First-principles data

At the HISS level, In_Hf point defect close to the interface of amorphous HfO2 on amorphous InGa3Zn2O8 (site 1.4 Å deep on the a-HfO2 side of interface 2, coordinated by 6 O, E_F = E_VBM(a-InGa3Zn2O8), μ_In from tetragonal In and μ_Hf from hcp Hf) (remark: one site in one model; a hybrid's energy for a metal is a doubtful reference; not checked against measurements) shows a formation energy of the 0 charge state of 8.19 eV and a formation energy of the -1 charge state of 9.58 eV.

At the ωB97M-V/SMD//B3LYP-D4 level, the aqueous SiH2(OH)-SiH3 + H2O reaction assisted by H3PO4 (Si–Si cleavage in a cluster model of silicon) (with 3 extra water molecules treated explicitly, 1 mol L⁻¹ etchant, direct pathway involving no adduct) (remark: this method missed its lab check; the change with temperature is unreliable) shows an activation free energy at 80 °C (largest rise from the reactants or any earlier minimum) of 125.3 kJ mol⁻¹, a decadic logarithm of the Eyring–Polanyi rate per bond in s⁻¹ at 80 °C with etchant at 1 mol dm⁻³ of -5.7, an activation free energy at 160 °C (largest rise from the reactants or any earlier minimum) of 141.3 kJ mol⁻¹ and a decadic logarithm of the Eyring–Polanyi rate per bond in s⁻¹ at 160 °C with etchant at 1 mol dm⁻³ of -4.1.